First-principles data

ZrSnSSe3 (space group Pm), 2D slab, 1-layer
functional: rev-vdW-DF2
mean electron mass: 0.56 electron masses